r2SCAN+U gives the barium yttrium manganese oxide Ba4YMn3O12 (R-3m) (T = 600 K) a percentage ratio of third-order to harmonic forces under classical thermal sampling of 24, a percent of heat-carrying phonon scattering due to four-phonon processes of 21 and a tunnelling contribution as a percentage of thermal conductivity of 35.

DFT (r2SCAN) gives the hafnium zirconium oxide Hf7ZrO16 (P-1) (T = 300 K) a percentage ratio of third-order to harmonic forces under classical thermal sampling of 12 and a percent of heat-carrying phonon scattering due to four-phonon processes of 3.

DFT (r2SCAN) gives the rubidium sodium aluminum fluoride Rb2NaAl3F12 (P21/m) (T = 300 K) a percentage ratio of third-order to harmonic forces under classical thermal sampling of 17, a percent of heat-carrying phonon scattering due to four-phonon processes of 17 and a tunnelling contribution as a percentage of thermal conductivity of 42.

DFT (r2SCAN) gives EuSnF7 (P21) (at 300 K) a percentage ratio of third-order to harmonic forces under classical thermal sampling of 19, a percent of heat-carrying phonon scattering due to four-phonon processes of 34 and a tunnelling contribution as a percentage of thermal conductivity of 51.

DFT (r2SCAN) gives HgZn3O4 (Pmn21) (at 300 K) a percentage ratio of third-order to harmonic forces under classical thermal sampling of 24, a percent of heat-carrying phonon scattering due to four-phonon processes of 20 and a tunnelling contribution as a percentage of thermal conductivity of 5.

r2SCAN+rVV10 predicts that Al2SiTe (I-42d) (at 300 K) has a percentage ratio of third-order to harmonic forces under classical thermal sampling of 17, a percent of heat-carrying phonon scattering due to four-phonon processes of 8 and a tunnelling contribution as a percentage of thermal conductivity of 1.

DFT (r2SCAN) gives Ni7PdSi8 (P-1) (at 300 K) a percentage ratio of third-order to harmonic forces under classical thermal sampling of 18 and a percent of heat-carrying phonon scattering due to four-phonon processes of 3.

r2SCAN+rVV10 gives the thallium yttrium selenide TlYSe2 (R-3m) (T = 300 K) a percentage ratio of third-order to harmonic forces under classical thermal sampling of 21, a percent of heat-carrying phonon scattering due to four-phonon processes of 19 and a tunnelling contribution as a percentage of thermal conductivity of 4.

r2SCAN+rVV10 gives AgSe3I (Pmna) (T = 300 K) a percentage ratio of third-order to harmonic forces under classical thermal sampling of 22, a percent of heat-carrying phonon scattering due to four-phonon processes of 18 and a tunnelling contribution as a percentage of thermal conductivity of 23.

DFT (r2SCAN) predicts that beta-diboron trioxide (T = 300 K) has a percentage ratio of third-order to harmonic forces under classical thermal sampling of 10, a percent of heat-carrying phonon scattering due to four-phonon processes of 2 and a tunnelling contribution as a percentage of thermal conductivity of 0.00.

r2SCAN+rVV10 gives the beryllium cadmium tin arsenide BeCdSn2As4 (I-42m) (T = 300 K) a percentage ratio of third-order to harmonic forces under classical thermal sampling of 18, a percent of heat-carrying phonon scattering due to four-phonon processes of 13 and a tunnelling contribution as a percentage of thermal conductivity of 1.

DFT (r2SCAN) gives the barium copper oxide Ba2Cu3O5 (Cmmm) (T = 600 K) a percentage ratio of third-order to harmonic forces under classical thermal sampling of 27, a percent of heat-carrying phonon scattering due to four-phonon processes of 12 and a tunnelling contribution as a percentage of thermal conductivity of 17.